First-principles data

crystal	case	method	remark	weakest principal silicon-29 hyperfine coupling [MHz]	²⁹Si principal hyperfine coupling constant (intermediate in magnitude) [MHz]	largest-magnitude principal value of the ²⁹Si hyperfine tensor [MHz]
c-silicon	Liᵢ-Vac(Si) complex, charge +1, spin 1, about Cs symmetry, nucleus: Si with 4 Si at 2.35 to 2.36 Å, 3.65 Å from the atom with the most spin, mean of 2 alike	HSE	the isotropic part lacks core polarization	-5.92	-6.16	-13.0